Computed values

compound, space group, system, theory, remark, result
HfZrO4, Pc, "C on O's site next to interstitial H, on the O site with 2 Hf + 2 Zr neighbours at a mean 2.19 Å, net spin 1 μB at charge -2 and 0 μB at charge -3, in a metastable form at charge -2", HISS, one charge is never the lowest (negative U), "generalized coordinate change ΔQ, charge states -2/-3 2.38 amu^½ Å; maximum ionic displacement between the -2 and -3 charge states 0.11 angstrom"
wurtzite zinc oxide, -, "V_O–Cu_Zn, net spin moment: 1 μB for charge 0, 0 μB for charge -1", HISS, one charge is never the lowest (negative U), "generalized coordinate change ΔQ, charge states 0/-1 5.02 amu^½ Å; maximum ionic displacement between the 0 and -1 charge states 0.56 angstrom"
C, Fd-3m, "Ge on C's site next to interstitial H, net spin 0 μB at charge +1 and 1 μB at charge 0", HISS, it has rearranged away from the named sites; the pair isn't bound at some charges, "generalized coordinate change ΔQ, charge states +1/0 0.80 amu^½ Å; maximum ionic displacement between the +1 and 0 charge states 0.38 angstrom"
near-interface arsenic vacancy in the Al2O3/Ga-terminated GaAs(001) stack, -, "d = 4.7 Å from interface 1 on the GaAs side, upper GaAs (001) face with cation termination contacting Al2O3, 4×Ga coordination", DFT-HSE06, one site in one model; this method missed its lab check; includes rebonding, "offset ΔQ of the potential energy minima in the configuration coordinate diagram, +1/-1 17.3 amu^½ Å"
baddeleyite-type hafnium oxide, -, "W_i defect, net spin moment: 1 μB for charge -3, 0 μB for charge -4", HISS, one charge is never the lowest (negative U), "generalized coordinate change ΔQ, charge states -3/-4 7.25 amu^½ Å; maximum ionic displacement between the -3 and -4 charge states 0.39 angstrom"
C-type scandium oxide, -, "V_O defect, net spin moment: 1 μB for charge +1, 0 μB for charge 0", DFT-HSE06, -, "generalized coordinate change ΔQ, charge states +1/0 1.48 amu^½ Å; maximum ionic displacement between the +1 and 0 charge states 0.10 angstrom"
quartz (silica), #154, "V_O–V_O, total magnetic moment 1 μB for q = +3 and 0 μB for q = +2, metastable configuration at q = +2", DFT-HSE06, one charge is never the lowest (negative U); an unsure charge correction, "generalized coordinate change ΔQ, charge states +3/+2 10.91 amu^½ Å; maximum ionic displacement between the +3 and +2 charge states 1.75 angstrom"
monoclinic zirconia, -, "As_O defect, O site type: 4 × Zr at mean 2.21 Å, spin polarization 0 μB at q = +3 and 1 μB at q = +2, metastable minimum used for q = +2", DFT-r2SCAN, it has rearranged away from the named sites; one charge is never the lowest (negative U), "generalized coordinate change ΔQ, charge states +3/+2 1.69 amu^½ Å; maximum ionic displacement between the +3 and +2 charge states 0.13 angstrom"
V_O near the interface of an amorphous Al2O3 layer on bixbyite In2O3(001), -, "at a depth of 4.0 Å in amorphous Al2O3 from interface 1, 3-fold coordinated by Al", DFT-HSE06, one site in one model; one charge is only metastable; includes a wider rearrangement of the stack; not converged with the cell's size; a lower structure may be missing; this method missed its lab check; includes rebonding, "offset ΔQ of the potential energy minima in the configuration coordinate diagram, +2/0 19.5 amu^½ Å"
rutile titanium dioxide, #136, "Ni_Ti defect, net spin moment: 1 μB for charge -1, 2 μB for charge -2", DFT-r2SCAN, depends on the cell's size, "generalized coordinate change ΔQ, charge states -1/-2 1.74 amu^½ Å; maximum ionic displacement between the -1 and -2 charge states 0.12 angstrom"